| formula | method | minimum adatom–O distance in the ground-state adsorption geometry [angstrom] | vertical adatom height in the most favourable adsorption site, referenced to the clean surface's outermost atom [angstrom] | net Bader charge at the lowest-energy adsorption site [e] | absolute value of the Hirshfeld-projected spin moment on the adatom, most stable site [Bohr magnetons] |
|---|---|---|---|---|---|
| isolated Cl adatom on siloxane-terminated α-quartz SiO$_{2}$(0001) | r2SCAN+rVV10 | 2.62 | 2.48 | -0.05 | 0.90 |